We ran BEEF-vdW, on RPBE's structures on the (0001) surface plane of Hg2Zr2Hf3C2N2 in R-3m, rhombohedral (slab: large) and found that its adsorption energy ΔE_O calculated with the BEEF-vdW functional is 1.58 eV.

When the (001) surface plane of Sc2AsP in P4/nmm, tetragonal (slab: large) is calculated with BEEF-vdW, on RPBE's structures, the adsorption energy ΔE_O calculated with the BEEF-vdW functional is 0.32 eV.

When the (112) surface plane of Pd6Y2B in P4/mmm, tetragonal (slab: large) is calculated with BEEF-vdW, on RPBE's structures, the adsorption energy ΔE_O calculated with the BEEF-vdW functional is -2.28 eV.

We ran BEEF-vdW, on RPBE's structures on the (0001) surface plane of InAu3Pd6 in R-3m, rhombohedral and found that its adsorption energy ΔE_O calculated with the BEEF-vdW functional is 1.39 eV, its adsorption energy ΔE_ads of OH calculated with the BEEF-vdW functional is 0.76 eV and its BEEF-vdW adsorption energy difference E_ads(O) − E_ads(OH) is 0.63 eV.

We ran BEEF-vdW, on RPBE's structures on the (100) surface plane of pyrite-type rhodium diselenide (slab: large) and found that its adsorption energy ΔE_O calculated with the BEEF-vdW functional is 1.86 eV, its adsorption energy ΔE_ads of OOH calculated with the BEEF-vdW functional is 3.52 eV and its BEEF-vdW adsorption energy difference E_ads(O) − E_ads(OOH) is -1.66 eV.

We ran BEEF-vdW, on RPBE's structures on the (001) surface plane of Cd2Hg4Hf6Sc15B36 in C2/m, monoclinic (slab: large) and found that its adsorption energy ΔE_O calculated with the BEEF-vdW functional is 1.29 eV.

When the (0001) surface plane of Ir3V in P6_3/mmc, hexagonal (slab: large) is calculated with BEEF-vdW, on RPBE's structures, the adsorption energy ΔE_O calculated with the BEEF-vdW functional is -0.43 eV, the adsorption energy ΔE_ads of CO calculated with the BEEF-vdW functional is -1.98 eV and the BEEF-vdW adsorption energy difference E_ads(O) − E_ads(CO) is 1.55 eV.

We ran BEEF-vdW, on RPBE's structures on the (111) surface plane of Sn7Pt4Li in P-43m, cubic (slab: large) and found that its adsorption energy ΔE_O calculated with the BEEF-vdW functional is 0.57 eV, its adsorption energy ΔE_ads of CO calculated with the BEEF-vdW functional is -0.77 eV and its BEEF-vdW adsorption energy difference E_ads(O) − E_ads(CO) is 1.34 eV.